1. bare (001) surface of C54-TiSi2, surface Ti atom (bonded to 8 Si, and to S of the adsorbate; level with the adsorbate-free surface's top heavy atom) beside intact adsorbed BuSH, adsorbed at an areal density of 0.64/nm²: RPBE ΔSCF on r2SCAN+rVV10 geometries (remark: its lab check passed, but had no case like this; the thin slab distorts; the surface is metastable, as it has a lower form; its calibration, in a metal, may not carry over) core-level Ti 2p3/2 binding energy (from the Fermi level, calibrated to one measured line) 453.86 eV
2. F⁻-induced Si–N bond scission in Si(OH)3-NHSiH3 (a cluster representing silicon nitride) in water, extra explicit waters: 3, etchant: 1 M, mechanism: associative: LC-ωPBE-D3(BJ)/SMD//B3LYP-D4 (remark: this method missed its lab check) Gibbs energy of the fourth transition state relative to the separated reactants (Si-N breaks, 25 °C) 57.3 kJ/mol, Gibbs energy of the product complex relative to the separated reactants (25 °C) 6.1 kJ/mol
3. interstitial O in amorphous Ga-Zn-O with an Ga/Zn atomic ratio of 1/2, at a site where it rests at charge 0 as a peroxide ion, with O bonded to Zn at 1.97 Å, Zn at 2.04 Å, Zn at 2.20 Å, and O bonded to Zn at 2.01 Å, Ga at 2.20 Å, Zn at 2.50 Å, Fermi level at the conduction band minimum, against ½O2: HSE06 (remark: a learned potential made the glass; not checked against measurements, and a related check on crystals missed; one site in one model; includes a lasting rearrangement of the glass) formation energy (charge -2) -1.42 eV
4. diffusion of the Mo vacancy along the coincidence interface of tetragonal MoSi2(110) with N-terminated wurtzite AlN(000-1), matched at 4:9 surface cells, rotated by 0.1°, AlN strained by -2.8% and -3.1%: RPBE (remark: the same calculation in r2SCAN missed its lab check; an idealized interface) migration barrier (along [-111]) 2.66 eV, migration barrier (in the plane, perpendicular to [-111]) 2.66 eV, migration barrier in the easiest direction minus the bulk's -2.67 eV, migration barrier in the easiest direction minus the bulk's, plus the segregation energy -4.98 eV
5. gaseous WOBr, name: bromooxotungsten: B2GP-PLYP-D3(BJ)//ωB97X-D3(BJ) (remark: not checked against measurements; a ground state's spin is unsure) adiabatic electron affinity 1.87 eV, anion vertical detachment energy 1.98 eV
6. Sc + Ba system (two neutral atoms in free space), pair energy minus the sum of the isolated-atom energies, lowest state found: scalar-relativistic PBE0 (remark: not checked against measurements) interaction energy (1.2 Å apart) 83.30 eV, interaction energy (1.3 Å apart) 57.47 eV, interaction energy (1.4 Å apart) 40.22 eV, interaction energy (1.5 Å apart) 27.95 eV, interaction energy (1.6 Å apart) 19.28 eV, interaction energy (1.8 Å apart) 8.951 eV
7. bare W(110), reaction HfCp(OMe)3 → C8H13HfO3* + H* (by C-H scission; HfCp(OMe)3 = (cyclopentadienyl)trimethoxohafnium) at a full inhibitor layer of acetylacetone (enol) (bound by Hacac → C5H7O2* + ½ H2; 2.7 per nm²), less one molecule per cell,, 1.48 nm² cell: optB88-vdW//r2SCAN+rVV10 (remark: not checked against measurements; other bonds change too) reaction energy (from the separated reactants to the adsorbed products) -2.60 eV
8. methylated amorphous SiO2 (a model of SiOCH), with 2.8 Si-CH3 and 1.4 OH per nm², bis(cyclopentadienyl)dihydridomolybdenum adsorbed, 1.45 nm² cell, gas at 10 Pa: transition-state theory on ωB97M-V//r2SCAN+rVV10 (remark: not checked against measurements; one patch of a glass that a learned potential made; the slab may have a lower form) log10 of the equilibrium fractional coverage by the intact molecule, ignoring reactions (250 °C) -5.0
9. unpassivated, adsorbate-free Si(001) surface, 2×1, reaction BCl3(g) → BCl2* + Cl* (dissociative adsorption; the two halves go to neighbouring atoms of two dimers in one row) at whichever two nearby dimer atoms give the lowest path (bare Si and bare Si), cell cross-section 2.36 nm² parallel to the surface: r2SCAN+rVV10 (remark: a state with two lone dangling bonds may have a lower, spin-polarized form) length of the new B-Si bond in the product 2.01 Å, length of the new Cl-Si bond in the product 2.08 Å
10. polar Pca2₁ phase of Hf0.5Zr0.5O2 with 3.12 cat.% Mg and compensating vacancies on 1.56% of O sites, (111) film, 0% biaxial strain, Zr16Hf15MgO63 SQS cell, single domain, axis 1 = long axis, axis 3 ∥ P (fluorite reference): r2SCAN (remark: not checked against measurements) elastic constant C44 84 GPa, elastic constant C55 78 GPa, elastic constant C66 117 GPa
11. gaseous Al2(C8H15N2)2(Me)4 (C8H15N2 has SMILES CC(C)(C)N=C1CCC[N-]1), from the crystal with space group P21/c, 4 formula units per primitive cell: rev-vdW-DF2 dipole moment 4.26 D, mean Al-N bond length 1.954 Å, mean Al-C bond length 1.989 Å
12. Tl at the fcc Au Σ7 (321)[-111] symmetric tilt GB, 1 solute atom per 0.95 nm²: PBEsol (remark: the same calculation in r2SCAN missed its lab check) segregation energy from a substitutional site in bulk Au (negative if bound) (most stable site) -0.51 eV